Simulation summary

## Sn2MoNb5 in P-4m2, no. 115
PET-OMat-S (machine-learned potential) results
bulk modulus: 159 GPa

## CoMnB2 in Pmc21, no. 26, at 6 GPa
PBEsol+DMFT results
largest lasting moment of a d shell in the paramagnet: 0.833 μB
largest instantaneous moment of a d shell: 2.054 μB
mass enhancement of the quasiparticles: 1.754

## AlGaInTe4 in I-4, no. 82
HSEsol results
calculated band gap: 0.00 eV

## Ba2CaMgCd2N2As2 in Cm
HSE06 results
formation energy: -0.61 eV/atom